Computed values

At the DFT-r2SCAN level, Pd3Rh (Pm-3m, no. 221) shows a reflectivity (450 nm) of 70 %, a reflectivity (550 nm) of 72 %, a reflectivity (633 nm) of 75 % and a reflectivity (650 nm) of 75 %.

According to DFT-r2SCAN, Y2PtAu3Ga4 (P-4m2) has a mean Bader basin volume V_Bader of Y of 16.4 Å3, a mean Bader basin volume V_Bader of Pt of 23.5 Å3, a mean Bader basin volume V_Bader of Au of 25.4 Å3 and a mean Bader basin volume V_Bader of Ga of 15.0 Å3.

At the DFT-r2SCAN level, Cu5Pt2Pd2 (P-1, no. 2) shows an unscreened plasma frequency of 4.78 eV, an rms band velocity at the Fermi level of 5.36 ×10⁵ m/s, a ρ0 × λ of 12.7 ×10⁻¹⁶ Ω m², a ħω_p,min of 3.80 eV, an ωp,max of 5.29 eV and a ρ × λ (best axis) of 11.0 ×10⁻¹⁶ Ω m².

According to DFT-r2SCAN, RhCoLa2Ge4 (Amm2, no. 38) has a bulk modulus K of 96 GPa.

At the r2SCAN+rVV10 level, SnY4Te3 (Cmmm, no. 65) shows an interband part of Im ε(ω) at a photon energy of 3 eV of 6.2 and an interband part of Im ε(ω) at a photon energy of 5 eV of 8.6.

According to DFT-r2SCAN, Ni2B (Fddd) has a partial DOS of Ni 3d states at EF per eV and Ni atom of 0.74 and a partial DOS of B 2p states at EF per eV and B atom of 0.27.

At the r2SCAN + SOC level, delta-GeS2 (I41/acd) shows a valence-band spin splitting Δv of 0.00 meV, a coefficient α of the SOC-induced valence-band spin splitting of 0.00 eV Å, a SOC-induced conduction-band spin splitting of 0.00 meV and a spin-splitting parameter α of the conduction band of 0.00 eV Å.

At the DFT-r2SCAN level, CdCeAsN (P4/nmm, no. 129) shows an average net Bader charge per Ce atom of 1.99 e, an average net Bader charge per Cd atom of 0.40 e, an average net Bader charge per As atom of -0.95 e and an average net Bader charge per N atom of -1.44 e.

According to GW (G₀W₀@r2SCAN), ZrCa6O8 (Fm-3m, no. 225) has a calculated minimum direct energy gap of 6.84 eV, a QP weight at the VBM of 0.77, a quasiparticle weight at the conduction band minimum of 0.84, a calculated fundamental gap including spin–orbit effects of 6.82 eV and a calculated SOC-corrected minimum direct gap of 6.82 eV.

At the DFT-r2SCAN level, AlGa8In2 (P4/mmm, no. 123) shows an interband part of Im ε(ω) at a photon energy of 3 eV of 7.8 and an interband part of Im ε(ω) at a photon energy of 5 eV of 2.0.

At the r2SCAN+rVV10 level, K2GeAs2 (Ibam, no. 72) shows a 44 component of the elastic stiffness tensor in Voigt notation of 2.9 GPa, a 55 component of the elastic stiffness tensor in Voigt notation of 10.6 GPa and a 66 component of the elastic stiffness tensor in Voigt notation of 10.6 GPa.

According to DFT-r2SCAN, GaIrTaLi (F-43m, no. 216) has a formation energy relative to the convex hull of 0.0 meV per atom, a cohesion energy of 5.53 eV atom⁻¹, a ρ_calc of 13.05 g/cc and a spin-orbit-corrected formation energy per atom of -0.660 eV atom⁻¹.

According to DFT-r2SCAN, La2Ni4Ga5 (Fmmm) has a size of the Ni NMR quadrupolar coupling CQ of 8.15 MHz and a highest Ni NQR frequency of 4.12 MHz.

At the DFT-r2SCAN level, La3B2N5 (P21/c, no. 14) shows an electron DOS effective mass of 1.2 m0, a 300 K effective density of conduction-band states NC of 3.2e+19 cm⁻³, an energy separation to the next conduction band of 0.12 eV, an effective mass (holes) of 3.0 m0, an effective hole mass for density of states calculations of 2.8 m0 and an effective density of states in the valence band at 300 K of 1.2e+20 cm⁻³.

At the DFT-r2SCAN level, GaRu4Zr3 (R-3m, no. 166) shows a volume of 16.3 A^3/atom.

According to r2SCAN+U shifted to the HSE06 gap, Mn3O4F2 (P1, no. 1) has a static index of refraction (electronic only) of 2.46, an ion-clamped dielectric constant of 6.06, a refractive index at a wavelength of 589 nm of 2.70, a zero-frequency electronic birefringence Δn(0) of 0.159, a birefringence value (Δn) at λ = 589 nm of 0.231 and a direct absorption edge (α = 1 μm⁻¹) of 1.71 eV.